Computed values

Task: estimate the harmonic transition-state theory on rev-vdW-DF2 result for HCOOH* → COOH* + H* on Mo(321) precovered with 9.0 CO/nm² (in-plane cell area 1.11 nm²) (remark: this method missed its lab check on clean surfaces' barriers; the layer has a lower arrangement that the search missed; the layer rearranges into a higher form than its reference, and a lower one may exist; the search may have missed a lower arrangement of the layer; any barrier to entering the layer is left out).
Answer: log10 of the unblocked reaction probability per gas-surface encounter at 300 °C (no blocking by the layer) 0.0

Task: estimate the harmonic transition-state theory on RPBE//rev-vdW-DF2 result for the surface step RuCl2(CO)3(ads) → RuCl2(CO)2(ads) + CO(ads) on RuSi(110) (CsCl type, Ru/Si termination) with 14.4 preadsorbed Si per nm² (in-plane cell area 0.97 nm²) (remark: the barrier may be too high, as the path starts above the reactants' lowest state; only an estimate, as no saddle converged; may be too fast, as any rise to the separated fragments isn't counted).
Answer: log10 of the fraction of gas-phase collisions with the surface that lead to reaction at 300 °C -8.0